DFT results

With LDA, we obtain for Zn$_{3}$CoN [P4/mmm, No. 123] a D(E) averaged from about 0.4 eV below to about 0.4 eV above E$_{F}$ of 0.455 states/eV per atom, a degree of spin polarisation around E$_{F}$ of -7.18 % and a maximum spin magnetic moment on a single atom of 0.463 Bohr magnetons.

With r²SCAN, we obtain for CaYRh2 [Cmmm] a D(E) averaged from about 0.4 eV below to about 0.4 eV above E$_{F}$ of 0.390 states/eV per atom.

With r²SCAN, we obtain for HfIn$_{2}$ [P4/mmm, No. 123] a D(E) averaged from about 0.4 eV below to about 0.4 eV above E$_{F}$ of 0.627 states/eV per atom.

Calculations on Gd$_{3}$ZrO [P$\bar{4}$m2, No. 115] with HSE06 yield a D(E) averaged from about 0.4 eV below to about 0.4 eV above E$_{F}$ of 0.674 states/eV per atom, a Hill shear modulus of 35.08 GPa, a VRH Young's modulus of 89.09 GPa, an elastic tensor component C$_{11}$ of 79.14 GPa, an elastic tensor component C$_{12}$ of 51.54 GPa and an elastic tensor component C$_{13}$ of 52.65 GPa.

With PBEsol+SOC, we obtain for Cu$_{3}$ZnO$_{4}$ [P$\bar{4}$3m, No. 215] a D(E) averaged from about 0.4 eV below to about 0.4 eV above E$_{F}$ of 0.936 states/eV per atom.

With GGA-PBEsol, we obtain for Ba$_{2}$MgCa [Imm2, No. 44] a D(E) averaged from about 0.4 eV below to about 0.4 eV above E$_{F}$ of 1.088 states/eV per atom and a Γ-point frequency of the computational cell's topmost phonon branch of 136.3 cm-1.

Calculations on Al$_{2}$Ga$_{2}$N$_{2}$PAs [Fmm2, No. 42] with r²SCAN yield a D(E) averaged from about 0.4 eV below to about 0.4 eV above E$_{F}$ of 0.110 states/eV per atom, a Γ-point frequency of the computational cell's topmost phonon branch of 581.7 cm-1 and a formation energy referenced to the I$\bar{4}$2m phases of Ga$_{4}$N$_{2}$PAs and Al$_{4}$N$_{2}$PAs of -6.308 meV atom⁻¹.

With rSCAN, we obtain for Sc$_{6}$B$_{2}$InSn [Fm$\bar{3}$m, No. 225] a D(E) averaged from about 0.4 eV below to about 0.4 eV above E$_{F}$ of 0.556 states/eV per atom.

Calculations on Ag$_{6}$CuNiIn$_{4}$ [Cm, No. 8] with LDA (remark: doubtful) yield a D(E) averaged from about 0.4 eV below to about 0.4 eV above E$_{F}$ of 0.333 states/eV per atom.

Calculations on Ti$_{6}$Ru$_{2}$CoNiCu$_{2}$ [I4mm, No. 107] with MS0 yield a D(E) averaged from about 0.4 eV below to about 0.4 eV above E$_{F}$ of 0.842 states/eV per atom.

With MS0, we obtain for Sn$_{3}$C$_{5}$ [P$\bar{4}$3m, No. 215] a D(E) averaged from about 0.4 eV below to about 0.4 eV above E$_{F}$ of 0.232 states/eV per atom and a mixing energy relative to C and Sn in the Fd$\bar{3}$m structure of 1268 meV atom⁻¹.

With HSE06, we obtain for fluorite-type PtAl$_{2}$ (remark: doubtful) a D(E) averaged from about 0.4 eV below to about 0.4 eV above E$_{F}$ of 0.336 states/eV per atom.